{"compound": "near-interface C_O plus H in an a-SiO2/a-InGaZnO4 stack", "system": "at a depth of 6.4 Å in amorphous InGaZnO4 from interface 2", "method": "TASK", "remark": "one site in one model; one charge is only metastable; the glass itself may hold the carrier; includes a wider rearrangement of the stack; an unsure charge correction; its depth differs with its charge; the same calculation in HSE06 missed its lab check", "transition level above valence band of amorphous InGaZnO4 (+7/+6) [eV]": 3.21, "transition level above valence band of amorphous InGaZnO4 (+6/+5) [eV]": -0.94}